monoclinic C₂₆H₁₂F₂N₂O₄ (P2₁/c, monoclinic), at a pressure of 0.5 GPa by LDA -> computed band gap 1.5 eV
tetragonal intermetallic ScPtCo₂ (P4/mmm, tetragonal) by PBEsol (remark: doubtful: it relaxed to a cell whose proportions differ from the given one's by over 8%) -> magnetic moment 0.7 μB per atom
orthorhombic intermetallic TaNbWMo (Cmmm, orthorhombic) by TM (remark: doubtful: it includes the strain energy of another functional's geometry) -> energy relative to the P4mm order 0.720 meV/atom
monoclinic intermetallic Fe₅Al (C2/m, monoclinic), NSP calculation by r2SCAN -> density of states within about 0.2 eV of the Fermi level 1.523 states/eV per atom, energy relative to the ferromagnetic start 784.0 meV per Fe atom
PtCu3Al4 (Im-3m) by MACE-MPA-0 (machine-learned potential) -> volume 14 Å³ per atom
trigonal Hg₃Be₅S₇Se (P3m1, trigonal), (101̄0) in-plane biaxial strain of +0.8% by PET-MAD-S 1.6+D3(BJ) (machine-learned potential) -> energy relative to the unstrained cell 0.844 meV/atom, mean in-plane stress, positive in tension 1.472 GPa
orthorhombic TiCrSb (titanium chromium antimonide) (Pnma, orthorhombic), at the lattice parameters of ZrCrSb by PBEsol -> mean distance to the nearest neighbour 2.737 Å, mean distance from the Ti site to its 15 nearest neighbours 3.215 Å
tetragonal intermetallic MnFe₅Cd₄ (P4/mmm, tetragonal) by LDA -> density of states within about 0.2 eV of the Fermi level 0.825 states/eV per atom, spin polarisation near the Fermi level -30.11 %, shear modulus (Hill average) 62.41 GPa, Young's modulus (Hill average) 165.9 GPa, elastic constant C11 299.4 GPa, elastic constant C12 69.69 GPa
tetragonal intermetallic GaCu₂Ag (P4/mmm, tetragonal), at the lattice parameters of AuCu₂Ag by HSE06 -> density of states within about 0.2 eV of the Fermi level 0.238 states/eV per atom, mean Fermi velocity 12.97 10⁵ m/s, shear modulus (Hill average) 23.41 GPa, Young's modulus (Hill average) 64.30 GPa, elastic constant C11 116.1 GPa, elastic constant C12 54.40 GPa
monoclinic TiPtSe₄ (titanium platinum selenide) (P2/m, monoclinic) by r2SCAN+D3(BJ) (remark: doubtful: the gap is so narrow that the bands may be crossed or inverted) -> computed smallest direct gap 0.290 eV
monoclinic BiIn₂SbTe₆ (Cm, monoclinic) by vdW-DF3-opt1 -> density of states within about 0.2 eV of the Fermi level 0.139 states/eV per atom
Mn4Ni5 (I4/mmm), -1.5% biaxial strain in the (001) plane by r2SCAN (remark: not the ground state) -> magnetic moment 2.0 μB per atom
trigonal CdHg₅SSe₅ (P3m1, trigonal) by PBEsol -> shear modulus (Hill average) 14.00 GPa, Young's modulus (Hill average) 38.58 GPa, elastic constant C11 71.93 GPa, elastic constant C12 46.03 GPa, elastic constant C13 38.23 GPa, elastic constant C33 83.11 GPa
monoclinic intermetallic FeCo₃Pd₃ (Cm, monoclinic) by PBEsol -> magnetic moment 1.3 μB per atom
monoclinic ordered PbS₀.₇₅Te₀.₂₅ (C2/m, monoclinic), uniaxially strained by -0.75% along [100] by HSE06 -> longest distance from Te to its first shell of neighbours 3.188 Å, mean transverse strain 0.257 %
orthorhombic Li₈SnGeO₈ (Amm2, orthorhombic), [010], [001] shear strain component = +4.5% by evGW@r2SCAN -> onset of strong absorption (10 per μm) 7.116 eV, reflectance at 589 nm 5.468 %, refractive index at 589 nm 1.610, extinction coefficient at 589 nm 0.000, refractive index at 193 nm 1.830, extinction coefficient at 193 nm 0.000